Formula & Space group & Theory & Result \\
\hline
AgIr$_3$O$_9$ & #11 & r²SCAN & average volume per atom 12 Å^3/atom \\
CuCoIrS$_4$ & #74 & r²SCAN & maximum ρλ over the transport axes 45.8 ×10⁻¹⁶ Ω m² \\